| compound | symmetry | system | method | remark | result |
|---|---|---|---|---|---|
| diffusion of the pair of substitutional Sn and a vacancy on Al sites along the (112)[1-10] symmetric tilt grain boundary in θ-CuAl2 | - | - | RPBE | not checked against measurements | segregation energy relative to the same defect in bulk CuAl₂ (negative = favourable) -1.06 eV |
| dicobalt hexacarbonyl tert-butylacetylene adsorbed on bare β-Si3N4(0001) | - | coverage 0.67 per nm², intact | r²SCAN+rVV10 | partly dissociated, with a bond stretched by over 18%; the surface is metastable, as it has a lower form; at best metastable, as a reacted form is lower in r2SCAN+rVV10; a bond of the surface opens | adsorption-induced deformation energy of the surface 8.73 eV; E(adsorbate in adsorbed geometry) − E(relaxed free adsorbate) 12.17 eV; interaction energy of adsorbate and substrate frozen in their adsorbed geometries -28.38 eV; adsorption energy contribution from nonlocal vdW correlation -1.16 eV |
| diamond(111) fully terminated by H, one per top-layer C atom | - | etch step (*C)2CH2 + H(g) → (*C)CH3 + *C• (H• breaking the C-C back bond; once the site has reacted with 1 H2), surface unit cell of 0.88 nm² | RPBE//r²SCAN+rVV10 | r2SCAN+rVV10 missed its lab check on barriers; its electronic state is in doubt; semilocal DFT tends to lower or remove radicals' barriers | barrier height for the reverse reaction 2.28 eV |
| BaZrO₃ perovskite with 1 Zn on Zr sites and 1 oxygen vacancy per 8 f.u. | - | clamped single-domain crystal at 0 K, lowest-energy atomic arrangement found, optimized at zero stress, space group Cm, referred to pseudocubic axes a ≤ b ≤ c | PBEsol | the same calculation in r2SCAN+rVV10 missed its lab check; the cell is polar, so this may be a frozen ferroelectric's response | smallest principal static dielectric constant εs,min 40.0; middle eigenvalue of the static dielectric tensor 45.8; max. principal static k-value 49.8 |
| Au | Fm-3m | vacancy-assisted iridium migration, replacing gold, with a gold-site vacancy as its partner | optB86b-vdW on r²SCAN geometries | the same calculation in r2SCAN missed its lab check on differences between solutes | activation energy for diffusion including vacancy formation, thermal equilibrium vacancies 2.14 eV; Q at fixed vacancy concentration 1.53 eV |
| H₂ on Cl-precovered Rh(211) (5.6 Cl/nm²) | - | 1.07 nm² surface supercell | optB88-vdW//rev-vdW-DF2 | the same calculation in rev-vdW-DF2 missed its lab check on clean surfaces; it may split as it lands | adsorption energy penalty vs. the clean surface (positive = weaker binding) 0.30 eV |
| Ir(CH2CHCHCH2)Cp adsorbed on Ir(211) precovered with 5.5 H per nm² | - | 1.82 nm² surface supercell | rev-vdW-DF2 | this method missed its lab check on clean surfaces | formation energy (against Ir(CH2CHCHCH2)Cp(g)) -3.32 eV; adsorption energy penalty vs. the clean surface (positive = weaker binding) 1.14 eV |
| cubic BAs | F-43m | vacant arsenic site (VAs), net magnetization 1 μB (q = 0), 0 μB (q = -1) | HISS | the same atoms are lower as another defect; the spin is unsure; may be a broken-symmetry spin state; this method missed its lab check | (0/1-) level relative to the valence band maximum 1.16 eV; (0/1-) level's depth below the conduction band minimum 0.99 eV |
| [Ge(C₆H₄O₂)₂(OH)₂]2- (solvent: water) | - | octahedral, singlet, ligand bound by 4 phenolic O; ligand, in any protonation state: catecholate | ωB97M-V/SMD//B3LYP-D4 with no outer waters | - | Ge partial atomic charge (IAO) 1.64 e; mean intrinsic atomic orbital charge per catecholate ligand -1.26 e; average OH ligand charge (IAO) -0.56 e; charge of the most positive hydrogen atom in the intrinsic atomic orbital basis 0.382 e |
| HfZrO4 | Pc | Y on Hf's site next to interstitial H, polar orthorhombic phase, Hf and Zr in alternate (001) planes, charge -1, spin 1/2, about C1 symmetry | DD-PBE0 on HSE06 geometries | this charge is never the stable one | total spin population on the H atoms 0.23 electrons; total spin population on the Hf atoms 0.06 electrons; total spin population on the O atoms 0.27 electrons; total spin population on the Y atoms 0.02 electrons; total spin population on the Zr atoms 0.42 electrons |
| the N-terminated rock-salt TaN(111) / MnP-type NiSi(010) junction | - | listed from the bottom up, matched at 10:3 surface cells, strained by up to 1.7%, each crystal's close-packed rows turned from the last one's by 7° | r²SCAN + Landauer transport | this method missed its lab check on sharp joins of pure metals; an idealized interface; a form of nearly equal energy has another resistance; a layer is distorted or partly rebuilt | RA 4.88 fΩ m²; mean electron reflection probability for incidence from the upper NiSi 70.0 %; Landauer G/A 0.1641 ×10¹⁵ S/m² |
| a shorted capacitor of tetragonal (P4mm) BaTiO3 (001) on SrO-ended SrRuO3(001) and under Pd(001) | - | 17 cation planes thick, ending in TiO2, cubic perovskite SrRuO3 and fcc Pd strained to fit the film, abrupt single-domain model, polarized away from the top interface, planes counted from the interface that the polarization points away from | r²SCAN+rVV10 | not checked against measurements | out-of-plane polar displacement of cations relative to anions in cation layer 7 0.13 Å; out-of-plane polar displacement of cations relative to anions in cation layer 8 0.11 Å; out-of-plane polar displacement of cations relative to anions in cation layer 9 0.13 Å; out-of-plane polar displacement of cations relative to anions in cation layer 10 0.11 Å; out-of-plane polar displacement of cations relative to anions in cation layer 11 0.13 Å; out-of-plane polar displacement of cations relative to anions in cation layer 12 0.11 Å |
| Sb_Si substituent at a Si dangling-bond site with three N back-bonds near the Si₃N₄/polar-GaN interfaces | - | 1.0 Å from the N-face GaN (000-1) interface (interface 2) into the amorphous Si₃N₄ | HSE06 | one site in one model | net spin magnetic moment in charge state -1 1 μB; closest-neighbor bond length of the Sb atom, to N, charge state -1 2.124 Å; Q(Sb) from IAO analysis, charge state -1 0.87 e; max. Hirshfeld spin per atom (Sb, q = -1) 0.51 μB |
| m-HfO₂(-111) fluorinated to 18.3 F atoms/nm² | - | one impact of a neutral 25 eV Kr atom, at the instant of maximum force on the projectile, normal incidence onto a 0 K slab, aimed 0.1 Å from the highest Hf, flight line 0.54 Å from F (1.8 Å above the top) and 0.10 Å from Hf (at the top) | r²SCAN molecular dynamics | one trajectory, not a mean | force felt by the impacting particle 18.2 eV/Å; instantaneous distance of the projectile from the nearest fluorine atom 1.79 Å; signed depth of the projectile from the uppermost host atom (positive downward) -3.08 Å; projectile kinetic energy 14.73 eV |
| reaction Ru(EtCp)(dmpd)* → Ru(cyclo[C(CH2CH3)CCHCHCH])(dmpd)* + H* on Ru(10-15) precovered with 5.9 CO per nm² | - | 1.69 nm² cell, dmpd: 2,4-dimethylpentadienyl | harmonic transition-state theory on r²SCAN+rVV10//rev-vdW-DF2 | the same calculation in rev-vdW-DF2 missed its lab check on clean surfaces' barriers; the barrier may be too high, as the path starts above the reactants' lowest state; any barrier to entering the layer is left out; may be too fast, as any rise to the separated fragments isn't counted | log10 of the reactive sticking coefficient at 300 °C, neglecting site blocking by the layer 0.0 |
| wurtzite ZnO with Li on 4.17% of the cation sites and compensating vacancies on 2.08% of the O sites | - | stress-free, one quasi-random Zn46Li2O47 cell | LDA | the same calculation in HSE06 missed its lab check | calculated bandgap (counting any defect levels) 0.8 eV |
| antiferrodistortive SrTiO₃ | - | titanium-site molybdenum (MoTi), net magnetization 2 μB (q = 0), 3 μB (q = -1) | r2SCAN | the carrier changes its orbital on the way; depends on the cell's size; may include a distortion of the host itself; from an extrapolated curve; such barriers missed their lab check, and real ones can be far lower | classical thermal barrier for hole capture from the 1D configuration-coordinate model, starting charge state -1 1.29 eV |
| TiN(100) (clean surface) | - | surface Ti atom (bonded to 5 N, and to C of the adsorbate; level with the adsorbate-free surface's top heavy atom) beside the adsorbed product of the step CoCp(CO)2 → Co(C5H5)(CO)* + CO*, surface coverage 0.86 nm⁻² | r²SCAN+rVV10 | the product may have lower forms | smallest bond length d(Ti–N) 2.12 Å; longest Ti–N bond length 2.14 Å; Ti–C bond length to the adsorbate 2.19 Å |
| the aqueous cleavage of the Si-H bond of SiH2(SiH3)-H (a cluster model of silicon) by F⁻ with NH4⁺ | - | 3 further explicit waters, etchant at 1 mol/L, its parts already together, associative path | DLPNO-CCSD(T)/CBS//B3LYP-D4 plus ωB97M-V/SMD solvation | this method missed its lab check | largest free energy barrier at 25 °C measured from the reactants or any preceding minimum 98.8 kJ/mol; base-10 logarithm of the per-bond Eyring rate in s⁻¹ at 25 °C and a pre-associated etchant concentration of 1 mol L⁻¹ -4.5 |
| Si-Ge bond oxidation by H₂O₂ + HCl in water (SiGe, cluster model SiH(GeH₃)(OH)-GeH₃) | - | 3 extra waters included explicitly, relative to the preassociated etchant at 1 M, multistep oxidation path | r²SCAN-D4/SMD//B3LYP-D4 | this method missed its lab check | free energy of the pre-reaction complex with respect to the isolated reactants at 25 °C 13.2 kJ/mol; G(TS1) − G(separated reactants) for Si–O bond formation with H transfer at 25 °C 43.2 kJ/mol; ΔG(INT) vs. separated reactants (adduct, 25 °C) 42.1 kJ/mol; ΔG‡ of TS2 measured from the separated reactants at 25 °C (Ge–O formation with Si–Ge and O–O scission and H transfer) 53.8 kJ/mol; free energy of the product complex with respect to the isolated reactants at 25 °C -443.5 kJ/mol |
| clean silver (111) surface | - | reaction ZnEt2 → ZnEt* + Et* (dissociative adsorption), surface cell area 1.15 nm² | r²SCAN+rVV10 | - | zero-point energy correction to the activation energy from the adsorbed state 0.00 eV; ΔZPE of the transition state relative to the separated reactants -0.03 eV; ΔE_ZPE of adsorption, prior to reaction -0.03 eV; ΔZPE of reaction (separated reactants → product) -0.02 eV |
| solution-phase reaction H₂O + Sc(OH)₂(NHScF(OH)(H₂O))(H₂O) → Sc(OH)₂(NH₂)(H₂O) + ScF(OH)₂(H₂O) (H2O solvent) | - | 1 M undissociated species in pure water, implicit solvent only | DLPNO-CCSD(T)/CBS//B3LYP-D4 plus ωB97M-V/SMD solvation | checked against only a few measurements | ΔrG(25 °C) -46.9 kJ/mol |
| rhombohedral LaAlO₃ | - | oxygen-site fluorine neighboring a vacant lanthanum site (FO–VLa), lowest-energy configuration for each charge state | HSE06 | rough, as the host's stress is far from linear; the supercell may bias an open shell's anisotropy; not checked against measurements | lowest eigenvalue of the elastic dipole tensor in charge state 0 (positive for lattice expansion) -0.8 eV; P2 (q = 0), elastic dipole tensor eigenvalue with P1 ≤ P2 ≤ P3 (positive for expansion) -0.1 eV; largest eigenvalue of the defect force-dipole tensor at charge 0 (positive when the defect expands the lattice) 1.1 eV |
| amorphous InGaZnO_x (In/Ga/Zn molar ratio 2/3/1) | - | Zn atom (bonded to 5 O; 3.86 Å from the defect) at an O vacancy with one H 3.9 Å away (charge -1; as H on metal; the missing O was bonded to 1 In, 2 Ga and 1 Zn; the metals nearest to the vacant site are Zn at 1.5 Å, Ga at 1.8 Å, Ga at 2.1 Å, Zn at 2.6 Å and In at 3.6 Å) | HSE06 on r²SCAN geometries | such values missed their lab check; a learned potential made the glass; metals trap two of the electrons, and in HSE06 such forms are almost never as stable as charge +1; the sign means little, as η is near 1 | zinc-67 quadrupolar coupling C_Q 19.0 MHz |
| Mo1 Si2 | I4/mmm | S trapped at a vacancy of Mo, vacancy creation plus S insertion beside 5 Si, H₂S dissociating to supply S and give off H₂, removed Mo at the pure element's chemical potential | RPBE on rescaled r²SCAN geometries | not checked against measurements; vacancy energies converge slowly with the cell's size in this crystal | solution energy without ZPE correction 5.63 eV; impurity solution energy after r2SCAN zero-point correction 5.55 eV |
| 4H-SiC | P63mc | Ga on Si's site next to vanadium (V, which isn't a vacancy) on Si's site, on the hexagonal site of Si and the quasi-cubic site of Si, net spin 1 μB at charge -1 and 2 μB at charge -2 | DD-r²SCAN + one-dimensional multiphonon theory with HSE06 coupling | the pair isn't bound at some charges; such values missed their lab check badly, and real capture can be far faster | electron capture cross section by direct multiphonon emission at room temperature for the defect in charge state -1 6.5e-19 cm² |
| reaction Co(EtCp)2* → Co(cyclo[C(CHCH3)CHCHCHCH])(EtCp)* + H* on Si-terminated CoSi2(111) precovered with 4.0 CH3 per nm² | - | 1.49 nm² surface supercell | optB88-vdW//rev-vdW-DF2 | the same calculation in rev-vdW-DF2 missed its lab check on clean surfaces' barriers | coverage-induced shift of the transition-state energy from its clean-surface value, both relative to the gas phase 0.23 eV |
| pristine platinum (111) substrate | - | C atom (in C5MoO5; bonded to O, and to 3 Pt of the surface) of reacted Mo(CO)6 (split into C5MoO5 (on Pt) and CO (on Pt)), surface coverage 0.94 nm⁻² | r²SCAN+rVV10 | other products may be lower | C-O bond distance 1.23 Å; shortest C–Pt bond length to the surface 2.04 Å; d_max(C–Pt) to the surface 2.10 Å; Δz above the uppermost heavy atom of the adsorbate-free surface 1.3 Å |
| wurtzite ZnO | - | oxygen-site nitrogen neighboring zinc-site silicon (NO–SiZn), charge +1, Cs symmetry, local vibrational mode: the highest of 10, shared by the defect's N and Si | RPBE at r²SCAN's lattice | its lab check passed, but had no case like this | mode frequency (harmonic) 929 cm-1 |
| Ge(111), with one H on each top Ge atom | - | etch step (*Ge)SiHCl2 → *GeH + SiCl2(g) (SiCl2 leaving), 1.25 nm² cell | RPBE//r²SCAN+rVV10 | r2SCAN+rVV10 missed its lab check on desorption | reaction energy ΔE with the products at infinite separation 1.27 eV |
| OH⁻-induced Si–Si cleavage of SiH₂F-SiH₃ in water (cluster model for Si) | - | 3 additional explicit H₂O, etchant at 1 mol L⁻¹, associative reaction path | ωB97M-V/SMD//B3LYP-D4 | this method missed its lab check; rough, as its top isn't a saddle | gas-phase electronic contribution to the activation free energy at 25 °C -50.4 kJ/mol; continuum solvation contribution to ΔG‡ at 25 °C 29.5 kJ/mol; zero-point component ΔE_ZPE of the Gibbs activation energy at 25 °C 4.9 kJ/mol |
| reaction AlCpCl2* → AlCl2* + (Cp)* on Al-terminated Ni2Al3(10-11) | - | - | harmonic transition-state theory on rev-vdW-DF2 | this method missed its lab check on barriers | log10 kf(200 °C) in s⁻¹ 8.5; log10 kf(300 °C) in s⁻¹ 8.9; log10 kf(400 °C) in s⁻¹ 9.2; base-10 logarithm of the per-site reverse rate constant in s⁻¹ at 300 °C and unit coverages 7.3; reactive sticking coefficient at 300 °C (log10) 0.0 |